Calculated properties

r2SCAN gives a Zn atom (bonded to 4 O and 1 H; to 4 O without the defect; 1.87 Å from the defect) at interstitial H (charge -1; as H on metal; nearest metals Ga at 1.7 Å, Zn at 1.9 Å, Ga at 2.4 Å, Ga at 2.6 Å and Ga at 3.2 Å) in amorphous InGaZnO4 (cooled at 3 K/ps) (remark: not checked against measurements; a learned potential made the glass; usually not the lowest form at this charge; without the cell's charged background, about 0.2 eV higher per unit of positive charge; with the core hole its sign may differ) an initial-state contribution to the Zn 1s binding energy shift from the average over Zn atoms in the defect-free film of 0.36 eV and a Zn 1s binding energy shift without final-state effects, relative to the same atom in the absence of the defect of -0.10 eV.